Simulation summary

Within r²SCAN, FMo2O7Sc [P2/c, No. 13] (600 K) is found to have a third- to second-order force ratio F_3/F_2 in percent at classical thermal displacements of 21, a percentage contribution of four-phonon processes to the scattering of heat-carrying phonons of 17 and a coherences' conductivity κ_C as a percentage of total lattice thermal conductivity of 27. BaFeNd2S5 [I4/mcm, No. 140] was studied in r²SCAN, where its percent expansion of the a axis for 1% volume expansion equals 0.33 and its % change in c per 1% change in cell volume equals 0.33. Within r2SCAN+rVV10, CsSe3YZn [Cmcm, No. 63] (300 K) is found to have a lattice thermal conductivity along the a axis within a single 100 nm grain of 2.1 W/m·K, an intragranular κ_lat along the b axis (grain size 100 nm) of 0.59 W/m·K and a lattice thermal conductivity along the c axis within a single 100 nm grain of 1.3 W/m·K. strontium zirconium selenide (SrZrSe3) [Pnma, No. 62] was studied in r2SCAN + spin-orbit coupling (remark: The undoped crystal's own electrons and holes change the coefficient by 10 μV/K or more up to 10¹⁸ per cm³ at 600 K and up to 10¹⁹ at 900 K, and the second set's often at heavier doping and lower temperature too. Those values hang on the gap, and on giving electrons and holes the same relaxation time. r2SCAN usually makes a gap too narrow. HSE06 gives these bands a gap of 0.69 eV), where its undoped Seebeck coefficient at 300 K equals 88 μV/K, its undoped Seebeck coefficient at 600 K equals 28 μV/K and its undoped Seebeck coefficient at 900 K equals 8 μV/K.